1. WCr, (001) surface slab, ca. 12 Å thick, outermost tungsten exchanged for molybdenum: hybrid DFT (HSE06) work function Φ 3.86 eV
2. perovskite GdVO3(001) slab, thickness t = 10.5 Å: DFT (PBEsol) (remark: not the ground state) work function Φ 3.15 eV
3. hexagonal Y3Pt2AuZn3(10-10) slab in P-62m, thickness t = 18.9 Å: DFT (r2SCAN) work function Φ 3.27 eV
4. monoclinic La2PtSi2(010) slab in C2/m, thickness t = 6.4 Å: TM work function Φ 3.42 eV
5. Zr2In in P63/mmc, (10-10) surface, 8.7 Å film: hybrid DFT (HSE06) work function Φ 3.83 eV
6. monoclinic PdAu2Zn6(001) slab in C2/m, thickness t = 7.8 Å: mBEEF (remark: doubtful) work function Φ 4.70 eV
7. tetragonal BaAuIn2Ge(100) slab in I4mm, thickness t = 4.7 Å: r2SCAN+SOC work function Φ 3.62 eV
8. ordered HfS1.5Te0.5, As-for-Te substitution (As_Te) in a sheet, on 1 of 6 sublattice sites: r2SCAN+SOC work function Φ 5.57 eV
9. tetragonal NpAs2(100) slab in P4/nmm, thickness t = 3.9 Å: hybrid DFT (HSE06) work function Φ 4.79 eV
10. tetragonal Rh4Ni(001) slab in I4/mmm, thickness t = 18.2 Å: DFT (PBEsol) work function Φ 5.29 eV
11. MgLaNi2Ga2 in P-3m1, (11-20) surface, 4.2 Å film: DFT-LDA work function Φ 3.91 eV
12. Ti2MoAl, (110) surface slab, film thickness ~14 Å: DFT (PBEsol) work function Φ 4.61 eV
13. TaVRuAl in F-43m, (110) surface, 8.7 Å film: DFT (r2SCAN) work function Φ 4.64 eV
14. Ta3Mo3S5NSe6, 2D form, long dopant–dopant distance: DFT (PBEsol) (remark: doubtful) work function Φ 5.84 eV
15. TaAu5 in P4/mmm, (110) surface, 6.2 Å film: DFT-LDA work function Φ 4.82 eV
16. monoclinic NiCu5(100) slab in C2/m, thickness t = 11.3 Å: DFT (r2SCAN) work function Φ 4.50 eV